Simulation summary

With r2SCAN meta-GGA, we obtain for a substitutional ruthenium impurity at the germanium site (Ru_Ge) in ordered Ge0.25Si0.75 (P-4m2) (alloy with an ordered atomic arrangement) a nearest-neighbour Ru–Si distance, charge state 0 of 2.31 Å and an off-centre displacement of the Ru atom at charge 0 of 0.03 Å. Calculations on Ru on C's site in 4H-SiC (P63mc) (on the 2a site with 4 Si neighbours at a mean 1.89 Å) with HSE06 hybrid DFT yield a nearest-neighbour Ru–Si distance, charge state -1 of 2.18 Å, an off-centre displacement of the Ru atom at charge -1 of 0.55 Å, a nearest-neighbour Ru–Si distance, charge state -2 of 2.20 Å and an off-centre displacement of the Ru atom at charge -2 of 0.64 Å. Calculations on a ruthenium interstitial (Ru_i) in zinc-blende Ge0.5Si0.5 (F-43m) with HSE06 hybrid DFT yield a nearest-neighbour Ru–Si distance, charge state +1 of 2.42 Å.